Computed values

r2SCAN+U predicts that Fe3GaRh2O9 (R-3c) has a bulk modulus of 209 GPa.
r2SCAN+rVV10 gives Tl2Cd3Te4 (Pm) (no spin) a bulk modulus of 34 GPa.